Simulation summary

When ordered Hf0.25Zr0.25Ti0.5Si2 (space group #6) is calculated with DFT-r2SCAN, the density of states within about 0.4 eV of the Fermi level is 0.258 states/eV per atom.
When C-site Si (next to 2 Cr, 3 Ta and 1 Ti) in Ti2CrTa3C6 (space group #2) (sublattice concentration 1/12) is calculated with DFT-r2SCAN, the density of states within about 0.4 eV of the Fermi level is 0.295 states/eV per atom, the net spin moment of the cell is 0.005 μB and the largest spin moment on one atom is 0.006 μB.
We ran HISS on a neutral Pb-on-Zr antisite (8-fold site) in Zr5Pb3Sb (space group #193) (36-atom supercell) and found that its density of states within about 0.4 eV of the Fermi level is 0.421 states/eV per atom.
When Pd-site Co in TaPd2 (space group #71) (sublattice concentration 1/18) is calculated with DFT-r2SCAN, the density of states within about 0.4 eV of the Fermi level is 0.579 states/eV per atom.
We ran r2SCAN+rVV10 on Ge substituting for Bi (8-fold site) in RuBi2O6 (space group C2/m) (1 in 8) and found that its density of states within about 0.4 eV of the Fermi level is 0.320 states/eV per atom.
We ran DFT-r2SCAN on Ga-site Ca in B2 CoGa (space group #221) (6.25% Ca doping) and found that its density of states within about 0.4 eV of the Fermi level is 0.507 states/eV per atom.
We ran rev-vdW-DF2 on a neutral Ag interstitial in Au6AgSn (space group P-6m2) (24-atom cell) and found that its density of states within about 0.4 eV of the Fermi level is 0.274 states/eV per atom.
We ran DFT-HSE06 on Sb-site P in Au3Sb2 (space group #72) (25% P doping) and found that its density of states within about 0.4 eV of the Fermi level is 0.346 states/eV per atom.
We ran DFT-PBEsol on La2Au7Al3 (space group #10) and found that its density of states within about 0.4 eV of the Fermi level is 0.465 states/eV per atom.
We ran r2SCAN+SOC on a neutral missing Zr atom (site 1 of 2) in Zr2TaWC4 (space group #10) (32-atom supercell) and found that its density of states within about 0.4 eV of the Fermi level is 0.269 states/eV per atom.
When Ga-site Sn in V6PtGa (space group #200) (sublattice concentration 1/4) is calculated with r2SCAN+SOC, the density of states within about 0.4 eV of the Fermi level is 1.111 states/eV per atom.
When a neutral Ge vacancy (site 3 of 3) in SnGe7 (space group R3) (32-atom cell) is calculated with DFT-r2SCAN, the density of states within about 0.4 eV of the Fermi level is 0.230 states/eV per atom.
When a neutral missing Po atom in LaPo (space group #225) (32-atom supercell) is calculated with rev-vdW-DF2, the density of states within about 0.4 eV of the Fermi level is 0.697 states/eV per atom.
We ran DFT (LDA) on P-site S in BaPd2PSb (space group #69) (sublattice concentration 1/6) and found that its density of states within about 0.4 eV of the Fermi level is 0.440 states/eV per atom.
When MoPtNi2 (space group #62) is calculated with N12, the density of states within about 0.4 eV of the Fermi level is 0.821 states/eV per atom.
We ran DFT-PBEsol on Fe-site Cr (site 1 of 3) in Fe3Co5 (space group #99) (sublattice concentration 1/12) (remark: doubtful) and found that its density of states within about 0.4 eV of the Fermi level is 1.002 states/eV per atom, its spin polarisation near the Fermi level is -50.74 %, its net spin moment of the cell is 58.41 μB and its largest spin moment on one atom is 2.678 μB.
When Ir substituting for Nb in C15 NbCr2 (space group Fd-3m) (1 in 8) is calculated with rev-vdW-DF2, the density of states within about 0.4 eV of the Fermi level is 1.158 states/eV per atom.
When NbRh2Al (space group P4/mmm) is calculated with r2SCAN+SOC, the density of states within about 0.4 eV of the Fermi level is 0.509 states/eV per atom.
When Ir-site Pd (site 1 of 3) in La2ScIr4Sb3 (space group #21) (sublattice concentration 1/12) is calculated with optB86b-vdW, the density of states within about 0.4 eV of the Fermi level is 0.667 states/eV per atom.
When RuPdGa2 (space group #225) is calculated with r2SCAN+SOC, the density of states within about 0.4 eV of the Fermi level is 0.419 states/eV per atom.
We ran BLYP on Mg4IrCu3 (space group P4/mmm) and found that its density of states within about 0.4 eV of the Fermi level is 0.370 states/eV per atom.
We ran DFT-PBEsol on PtSbAs (space group #14) and found that its density of states within about 0.4 eV of the Fermi level is 0.215 states/eV per atom.
When a neutral missing Sb atom in Y8SnSb3Te4 (space group #166) (32-atom supercell) is calculated with mBEEF, the density of states within about 0.4 eV of the Fermi level is 0.399 states/eV per atom.
When NbW4S8Se2 (space group #8) is calculated with rVV10, the density of states within about 0.4 eV of the Fermi level is 0.281 states/eV per atom.